DFT results

We ran r²SCAN on (21-31) twin in hcp Ru doped with Zr at the boundary (substituting for Ru 0.2 Å from the boundary plane, one solute atom per 0.93 nm²) (remark: this method missed its lab check) and found that its E_seg vs. substitutional solute in bulk Ru (E_seg < 0: segregation favored) is -0.99 eV.